Calculated properties

Calculations on a substitutional In impurity at the Cd site in stannite Cu2CdSnS4 (I-42m) (at the defect's most favorable μ limit) with r2SCAN with HSE06 band edges yield a defect formation energy at mid-gap of 0.19 eV.

With PBE0, we obtain for a vacancy on the O sublattice adjacent to the H interstitial in monoclinic ZrO2 an E(-/2-) - E_VBM of 5.47 eV.

With r2SCAN+U+rVV10, we obtain for FeSO3·3H2O (P21/c) a monolayer electron affinity χ of 0.99 eV, a layer thickness between outermost atomic planes of 7.27 Å, a center-to-center distance between adjacent layers in the bulk of 7.00 Å and a distance of closest approach between atoms of different layers of 1.69 Å.

Calculations on the (10-10) face of trigonal Se (Se-terminated, with Se and Se beneath, from the bulk band edges) with HSE06 yield an electron affinity (EA) of 3.9 eV. When Se (P3121) is measured, the electron affinity is 3.7 eV.

Calculations on the (100) surface of HfRuIrGa (F-43m) (ending in half a plane of RuIr over HfGa) with r²SCAN yield a surface energy per unit area of 2.7 J m-2.

With r²SCAN, we obtain for the (1 0 0) face of intermetallic HoPd2Sn (Fm-3m) (terminated by 2 Pd, with HoSn beneath) a work function φ of 4.5 eV.

With DD-RSH-CAM, we obtain for interstitial H in Nb2OF8 (P2/c) an E(+/0) - E_VBM of 6.70 eV, an E_CBM - E(+/0) of 2.75 eV, an E(0/-) - E_VBM of 8.38 eV and an E_CBM - E(0/-) of 1.06 eV.

Calculations on a random alloy of MgW0.75Mo0.25O4 (P2/c) with HSE06 yield an E_c(k ≈ (0, 0.34, 0)) − E_VBM of 4.49 eV, an energy gap to the conduction band edge at the Γ point of 4.61 eV, an E_c(k ≈ (0.26, 0.36, −0.25)) − E_VBM of 4.64 eV, an E_c(k ≈ (0.4, 0.29, 0.11)) − E_VBM of 4.66 eV and an E_c(k ≈ (0.5, 0.44, 0)) − E_VBM of 4.67 eV.

Calculations on the (1 0 0) face of FeSb2O6 (P42/mnm) (terminated by 3 O, with FeSb2 beneath) with r²SCAN yield a change in distance of the outermost O atoms from the slab midplane on relaxation of 0.03 Å.

Calculations on MgPSe2S (C2/m) with r2SCAN+rVV10 yield an exfoliation energy of 15.0 meV/Å^2, an energy cost per atom of exfoliating a layer of 51 meV/atom, a monolayer E_vac − E_VBM of 6.39 eV, a monolayer electron affinity χ of 3.71 eV and a layer thickness between outermost atomic planes of 3.48 Å.

Calculations on the (1 1 0) face of Li4Sr3Si2N6 (C2/m) (terminated by half a plane of Sr, with N beneath, from the bulk band edges) with HSE06 yield an ionization potential of 2.2 eV.

Calculations on the (001) surface of Ag2TeO4 (C2/c) (ending in half a plane of Ag over O, from the bulk band edges) with HSE06 yield an electron affinity (EA) of 5.4 eV.